Calculated properties

Task: estimate the PET-MAD-S 1.6 (machine-learned potential) result for Ba2AuCu2 (R-3m).
Answer: bulk modulus K 22 GPa

Q: What does HSE03 give for ZrZnCuIn (F-43m)?
A: The bulk modulus K is 106 GPa.

Q: What does DFT (PBEsol) give for Zn6S5O (Pm)?
A: The bulk modulus K is 84 GPa.

Task: estimate the SevenNet-0 (machine-learned potential) result for ScSnO2 (R-3m).
Answer: bulk modulus K 79 GPa

Task: estimate the SevenNet-0 (machine-learned potential) result for SrAgP (P-6m2).
Answer: bulk modulus K 60 GPa

Q: What does DFT (PBEsol) give for Sn4SSe2Te (Cmmm)?
A: The bulk modulus K is 54 GPa.

Task: estimate the PBE0 result for Rb2CdCl2Br2 (I4/mmm).
Answer: bulk modulus K 18 GPa

Task: estimate the DFT (PBEsol) result for BaCa2Zn3O3S3 (R3).
Answer: bulk modulus K 71 GPa

Task: estimate the SevenNet-0 (machine-learned potential) result for BeAg2GeO4 (I-4).
Answer: bulk modulus K 111 GPa

Q: What does r2SCAN meta-GGA give for Sr8Pt2PdAu (P-1)?
A: The bulk modulus K is 18 GPa.

Task: estimate the DFT (PBEsol) result for Cs2ThI2Br4 (C2/m).
Answer: bulk modulus K 11 GPa

Task: estimate the DFT (PBEsol) result for Nb4RuAlN2 (P-6m2).
Answer: bulk modulus K 223 GPa

Task: estimate the SevenNet-l3i5 (machine-learned potential) result for ZrNbO4F (P2221).
Answer: bulk modulus K 131 GPa

Q: What does DFT (PBEsol) give for Al2SSe2 (Imm2)?
A: The bulk modulus K is 31 GPa.

Task: estimate the DFT (PBEsol) result for AlPOTeSe2 (P1).
Answer: bulk modulus K 22 GPa

Task: estimate the MACE-MPA-0 (machine-learned potential) result for In5P2AsN2 (R3m).
Answer: bulk modulus K 71 GPa

Task: estimate the AFQMC result for zinc-blende SrO.
Answer: bulk modulus K 65 GPa
Experiment gives SrO (Fm-3m) a bulk modulus of 87.3 GPa (298 K, adiabatic).

Task: estimate the PET-OMat-S (machine-learned potential) result for SrAg2Se2 (I4/mmm).
Answer: bulk modulus K 50 GPa

Q: What does PET-OMAD-S (machine-learned potential) give for SrGaAlS4 (P4/nbm)?
A: The bulk modulus K is 38 GPa.

Q: What does DFT (PBEsol) give for ZnY3N (Pm-3m)?
A: The bulk modulus K is 89 GPa.

Q: What does DFT (PBEsol) give for Ba3CuN2O (P4/mmm)?
A: The bulk modulus K is 70 GPa.

Q: What does HISS+SOC give for Ba2HgS2Br2 (C2/m)?
A: The bulk modulus K is 11 GPa.

Q: What does MACE-MPA-0 (machine-learned potential) give for Pd2NiSn (P4/mmm)?
A: The bulk modulus K is 144 GPa.

Q: What does PET-OMat-S (machine-learned potential) give for GaAlB2N4 (Amm2)?
A: The bulk modulus K is 248 GPa.

Q: What does MACE-MPA-0 (machine-learned potential) give for Cu2CdSnSe2S2 (Fmm2)?
A: The bulk modulus K is 55 GPa.

Task: estimate the PET-OMAD-S (machine-learned potential) result for HfZrC2 (P4/mmm).
Answer: bulk modulus K 224 GPa

Task: estimate the DFT (PBEsol) result for BaZrSi2O7 (C2).
Answer: bulk modulus K 129 GPa

Task: estimate the MACE-MPA-0 (machine-learned potential) result for MnAg3S4 (I-42m).
Answer: bulk modulus K 55 GPa

Task: estimate the PET-OMAD-S (machine-learned potential) result for CdHgZn3Te5 (Imm2).
Answer: bulk modulus K 45 GPa

Task: estimate the HSE06 hybrid DFT result for WCo3In2 (P4/mmm).
Answer: bulk modulus K 179 GPa

Q: What does MACE-MPA-0 (machine-learned potential) give for KLiCdS2 (P2/c)?
A: The bulk modulus K is 14 GPa.

Task: estimate the PET-OMat-S (machine-learned potential) result for AgNi2Cu3 (P6/mmm).
Answer: bulk modulus K 134 GPa